DFT results

ScMo2Al3In (Fmm2, orthorhombic) / DFT (PBEsol) / cell volume per atom: 17.1 Å^3/atom
Sc2S3(001) slab (Fddd, orthorhombic), 10.9 Å thick film / DFT (PBEsol) / specific surface energy: 0.59 J/m²
Ca3SnSe4, thin film exposing the (110) face, roughly 12 Å in thickness, corresponding to a {100} face of the cubic parent / r2SCAN meta-GGA / E_vac − E_CBM: 2.46 eV
SrMg2Au (Cmcm, orthorhombic) / MACE-MPA-0 (machine-learned potential) / bulk modulus: 29 GPa
AuSbTe2 (Cmmm, orthorhombic), neutral antimony on the tellurium site, 32-atom cell, chemical potentials of the pure elements / r2SCAN+SOC (remark: doubtful: it includes the strain energy of another functional's geometry) / formation energy: -0.12 eV
WPd2 (Immm, orthorhombic), neutral missing palladium atom, supercell size: 27 atoms / r2SCAN+rVV10 / density of states within about 0.4 eV of the Fermi energy: 0.553 states/eV per atom
Al4HfZr2C6 (R-3m) / PET-OMAD-S (machine-learned potential) / Hill shear modulus: 129.0 GPa / Hill-averaged Young's modulus: 316.3 GPa / elastic stiffness coefficient c11: 373.1 GPa / elastic stiffness coefficient c12: 128.0 GPa / elastic stiffness coefficient c13: 93.66 GPa / elastic stiffness coefficient c33: 358.8 GPa
Mg6YAg4 (P-6m2), Li substituting for Mg (13-fold site), 1 in 18 / r2SCAN meta-GGA / unit-cell edge length a: 8.539 Å / cell length c: 3.681 Å / mean dopant–neighbour distance over the 13 closest atoms: 3.188 Å / relative change in mean atomic volume: -0.236 %
Fr2NaAsBr6 (Fm-3m, cubic), titanium dopant on an arsenic site, 1 in every 4 substituted / OFR2 / total magnetic moment per cell: 1 Bohr magnetons / maximum local spin moment: 0.895 Bohr magnetons
Ba3Nb2TiO9 (P-3m1, trigonal), neutral fluorine interstitial, 30-atom cell, chemical potentials of the pure elements / r2SCAN meta-GGA / formation energy: -0.97 eV
InGaAl4As6 (Cm, monoclinic) / GAM / orientationally averaged effective hole mass (harmonic average): 0.150 m₀
CuIrS2 (P2/m, monoclinic) / MACE-MPA-0 (machine-learned potential) / frequency of the lowest Γ-point optical mode (negative values denote imaginary frequencies): 64.85 cm^-1